Crystal & Symmetry & System & Theory & Result \\
\hline
AlSiS3 & R-3 & - & optB86b-vdW & barrier to sliding 1.14 meV/Å² \\
KLaCu2Sb2S6 & No. 31 & - & r2SCAN+rVV10 & density 4.54 g/cm³; energy above competing phases 36 meV/atom; cohesive energy 4.06 eV/atom \\
(001)-oriented TbLu3Fe4Si8 surface & No. 6 & non-spin-polarized & r²SCAN & surface energy 1.64 J/m2 \\
LiCa7Mg16F48 & P2 & - & r²SCAN & calculated band gap 1.09 eV \\
(100)-oriented ordered LiTe0.5S1.5 surface & No. 14 & - & r²SCAN & ionization energy 5.69 eV \\
ScZr3Fe2Al6 & R3m & - & r²SCAN & mean energy of a set of vacancies 2.08 eV \\
YCu2ScTeSe3 & No. 156 & - & HSE06 & formation energy -1.27 eV/atom \\
CoPt & P4/nmm & - & r²SCAN & bulk modulus 240 GPa \\